Formula  Symmetry  Method  Volume [Å³ per atom]
PN2H  P212121  r2SCAN+rVV10  9.4